DFT results

## In₃Te₄ (R3̄m, no. 166), -1.5% [11̄00] uniaxial strain
HISS+SOC results
density of states within about 0.2 eV of the Fermi energy: 0.174 states/eV per atom

## In₂PtLi (Fm3̄m, no. 225)
WC results
lowest optical phonon frequency at Γ (imaginary shown as negative): 110.9 cm-1

## Sn₂GaMn₆Si₃ (Cmmm, no. 65), external pressure of 16 GPa
TM results
remark: doubtful
net spin moment: 0.10 μB/atom

## VCa₃O₄ (P2/c, no. 13)
DFT (r2SCAN) results
highest spin magnetic moment among all atomic sites: 2.351 μ_B

## LuBi2O4Cl (P4/mmm)
hybrid DFT (HSE06) results
calculated energy gap: 2.49 eV

## AlGaSe3 (Cc)
rMS-RPBEl results
volume per atom: 29.4 Å3/atom

## Ta₂GaAlO₈ (Cm, no. 8)
PET-MAD-S 1.6 (machine-learned potential) results
K0: 192 GPa

## RbNiH (Cmcm)
DFT (r2SCAN) results
degree of spin polarisation around EF: -42.77 %
highest spin magnetic moment among all atomic sites: 0.348 μ_B

## ThCaRb₂S₄ (P2/m, no. 10)
DFT (r2SCAN) results
volume per atom: 29.2 Å3/atom

## VZrTi₂Ge₂ (P4̄m2, no. 115), biaxial ε∥ = -1%, (001) plane
SG4 results
density of states within about 0.2 eV of the Fermi energy: 0.837 states/eV per atom
strain energy: 2.839 meV/atom
mean in-plane stress σ∥ (positive = tensile): -2.735 GPa

## InMg₃Ni₂Rh₂ (Fmmm, no. 69)
DFT (PBEsol) results
remark: without LO-TO splitting
ω_max(Γ): 344 cm-1

## SnZrO₄ (I4̄m2, no. 119), (001) biaxial strain, ε∥ = +2.4%, ε⊥ = 0
hybrid DFT (HSE06) results
calculated energy gap: 4.53 eV

## GaBAs₂ (P4̄m2, no. 115), external pressure of 12 GPa
DFT (PBEsol) results
lowest optical phonon frequency at Γ (imaginary shown as negative): 88.37 cm-1
average lattice thermal conductivity at 300 K: 61.83 W m⁻¹ K⁻¹
phonon thermal conductivity perpendicular to the c-axis at 300 K: 67.24 W m⁻¹ K⁻¹
κL,c(300 K): 51.01 W m⁻¹ K⁻¹
directionally averaged lattice thermal conductivity at 300 K without isotope scattering: 64.33 W m⁻¹ K⁻¹

## PtLa₂Se (R3̄m, no. 166)
DFT (LDA) results
density of states within about 0.2 eV of the Fermi energy: 0.634 states/eV per atom

## Cr3Ge (Pm-3n), -1.5% biaxial strain in the (111) plane
CHGNet 0.3.0 (machine-learned potential) results
lowest optical phonon frequency at Γ (imaginary shown as negative): 83.04 cm-1

## TaK₃Te₄ (I4̄3m, no. 217)
DFT (r2SCAN) results
hole eff. mass (directional harmonic avg.): 0.712 m₀